ZnMgSe₂ [I4̄2d], selenium monovacancy (VSe) / hybrid DFT (HSE06) / transition level above valence band (+2/0): 1.68 eV / transition level below conduction band (+2/0): 1.38 eV / transition level above valence band (0/-1): 3.01 eV / transition level below conduction band (0/-1): 0.05 eV
Bi₄Au₃La₃ [I4̄3d], lanthanum interstitial (Laᵢ), growth conditions most conducive to defect formation / r2SCAN+rVV10 with HSE06 band edges / formation energy with Fermi level at valence band top (charge +3): 3.27 eV / formation energy with Fermi level at valence band top (charge +2): 3.93 eV
Bi₄Cu₃La₃ [I4̄3d], bismuth monovacancy (VBi) / r2SCAN+rVV10 with HSE06 band edges / unpaired electrons (charge 0): 1 / unpaired electrons (charge -1): 0.00
AlInN₂ [I4̄2d], nitrogen monovacancy (VN) / DD-RSH-CAM (remark: further charges may be stable) / transition level above valence band (+3/+2): 0.74 eV / transition level below conduction band (+3/+2): 2.16 eV / transition level above valence band (+2/+1): 0.87 eV / transition level below conduction band (+2/+1): 2.03 eV / transition level above valence band (+1/0): 2.88 eV / transition level below conduction band (+1/0): 0.03 eV